First-principles data

Q: What does HSE06 hybrid DFT give for a cobalt substitutional on hafnium (CoHf) in zircon-type hafnium silicate (charge -3, spin 1, about C2v symmetry, nucleus: Si with 4 O at 1.60 to 1.64 Å, 3.48 Å from the atom with the most spin, mean of 2 alike)?
A: The spin density integrated over the atom's Voronoi cell is 0.001 electrons.

Q: What does harmonic transition-state theory on RPBE//rev-vdW-DF2 give for the reaction Ni(CO)* → Ni* + CO* on Ni-terminated δ-Ni2Si(100) (axes b < a < c) precovered with 15.3 Si per nm² (1.05 nm² cell) (remark: the barrier may be far too high, as the path may not begin at the reactant's lowest pose)?
A: The log10(k_f/s⁻¹) at 200 °C is 0.1, the log10(k_f/s⁻¹) at 300 °C is 2.2 and the log10(k_f/s⁻¹) at 400 °C is 3.6.